Computed values

hybrid DFT (HSE06) run on Ti2N2O (space group C2/m) finished: average distance between Ti and its 6 nearest neighbours = 2.034 Å
DFT (r2SCAN) run on Rb2PbZnF6 (space group Fm-3m) (remark: without LO-TO splitting) finished: highest-frequency Γ mode without LO–TO splitting = 488 cm^-1